Task: estimate the HSE06 result for Cs2H6MnNa (P-3m1, #164).
Answer: magnetic moment 0.20 μB per atom

Q: What does HSE06 give for a (010)-oriented surface of BaGe2Ru2 (Fddd, #70) (13.1 Å thick film) (remark: doubtful: it includes the strain energy of another functional's geometry)?
A: The surface energy is 1.63 J/m².